First-principles data

When an O vacancy near the interface of amorphous SiO2 on amorphous InGaZnO4 (0.3 Å into the amorphous SiO2 from interface 1, at a site bonded to 1 In + 1 Si + 1 Zn) is calculated with HISS (remark: one site in one model; a nearby site is lower; a lower state of another sort isn't counted; not converged with the cell's size; the same calculation in HSE06 missed its lab check), the defect level (+2/0) above E_V of a-InGaZnO4 is 3.32 eV.
When O vacancy with 2 added H atoms near the amorphous Al2O3/amorphous InGaZnO4 interface (z = 0.7 Å into amorphous InGaZnO4, with z = 0 at interface 2) is calculated with HSE06 hybrid DFT (remark: one site in one model; a metastable level; this method missed its lab check), the defect level (+1/0) above E_V of a-InGaZnO4 is 1.43 eV.